Calculated properties

Compound  Space group  System  Method  Result
ZrMo2C2  Immm  -  HSE  D(E) averaged from about 0.2 eV below to about 0.2 eV above E_F 0.428 states/eV per atom
Ag₂Au  I4/mmm  +1% biaxial strain in the (001) plane  HSE  calculated band gap 0.00 eV
SrSc₂TiO₆  P3̄m1  -  HSE06+BSE  E_b (lowest direct exciton) 0.608 eV; lowest bright exciton energy 2.819 eV; n at 589 nm including e–h interaction 2.371
ZnCd₂Te₃  Cmc2₁  -  r²SCAN  direction-averaged optical dielectric constant 7.463; long-wavelength index of refraction (isotropic average) 2.732